DFT results

| Compound | Symmetry | Theory | Remark | Formation energy [eV/atom] |
|---|---|---|---|---|
| Co1 Cu15 | P-6m2 | DFT-r2SCAN | - | 0.1 |
| O8 Sn1 W2 | P-3m1 | DFT (LDA) | doubtful: it includes the strain energy of another functional's geometry | -2.2 |
| La2MnAlSe6 | Fm-3m | revTPSS | doubtful: it includes the strain energy of another functional's geometry | -1.1 |
| Sb1 Sr1 Ti1 | I4/mmm | SevenNet-l3i5 (machine-learned potential) | doubtful: it relaxed to a cell whose proportions differ from the given one's by over 8% | -0.6 |
| CaCuOTe | P4/nmm | SevenNet-0 (machine-learned potential) | - | -1.2 |
| As4 N6 O1 | Pnnm | MACE-MPA-0 (machine-learned potential) | - | 0.4 |
| Al2 C2 N1 Nb5 | R-3m | PET-OMat-S (machine-learned potential) | - | -0.6 |
| Bi2 Ge2 S7 | C2/m | DFT-PBEsol | - | -0.2 |
| Cs1 O3 Ru1 | R-3m | SevenNet-l3i5 (machine-learned potential) | - | -1.1 |
| Mo5 Ta1 W4 | P4/mmm | MACE-MPA-0 (machine-learned potential) | - | -0.1 |
| Mn13 Sn3 | Pm-3m | PET-OMat-S (machine-learned potential) | - | 0.1 |
| Pt3 Ti5 | P-4m2 | MS-B86bl | doubtful: it includes the strain energy of another functional's geometry | -0.9 |
| Al6 Cu1 Ni1 Rh2 | Amm2 | DFT-PBEsol | - | -0.6 |
| Ni2Au3CuSn6 | P-31c | DFT-PBEsol | - | -0.2 |
| Ge1 Pd1 Zr1 | Pnma | OFR2 | - | -0.9 |
| Al3 Ga1 Sc2 | R-3m | PET-MAD-S 1.6 (machine-learned potential) | - | -0.6 |
| SrHg2Sn2 | P21/m | DFT (LDA) | doubtful: it includes the strain energy of another functional's geometry | -0.4 |
| As1 Ni1 Zn1 | F-43m | mBEEF | - | -0.3 |
| S5 Te3 V2 W2 | Pm | OFR2 | doubtful: it includes the strain energy of another functional's geometry | -0.7 |
| Ge1 Pd1 Ru3 Si2 Zr2 | Amm2 | PET-OMat-S (machine-learned potential) | - | -0.7 |
| Ag2 Cd1 Ge1 S3 Se1 | Cm | DFT-HSE06 | - | -0.4 |
| Ag2 Ge1 Te4 Zn1 | I-42m | DFT-PBEsol | - | -0.1 |
| Ni9In2GaN3 | P-3m1 | DFT (LDA) | doubtful: it includes the strain energy of another functional's geometry | -0.3 |
| Au4 Nb1 Ta7 | I4mm | DFT-HSE06 | - | -0.2 |
| Mn4 S1 Se2 Te1 | I-42m | DFT-r2SCAN | not the ground state; doubtful | -0.8 |
| Ga1 Mn2 Pd8 | C2/m | DFT-r2SCAN | not the ground state; doubtful: it includes the strain energy of another functional's geometry | -0.4 |
| Co2 Ni1 Sn1 | P4/mmm | GAM | doubtful | -0.1 |
| SnPtS3Te | P3m1 | DFT-HSE06 | doubtful: it includes the strain energy of another functional's geometry | -0.2 |
| Cu1 H3 K1 | P6_3/mmc | DFT-PBEsol | - | -0.1 |
| CoRh3As4S4 | R3 | rSCAN | doubtful: it includes the strain energy of another functional's geometry | -0.7 |
| Pd2Si3Ge | Pn-3m | DFT (LDA) | doubtful: it includes the strain energy of another functional's geometry | -0.3 |
| C2H6Zn | P2_1/c | HSE06+D3(BJ) | doubtful: it includes the strain energy of another functional's geometry | 0.0 |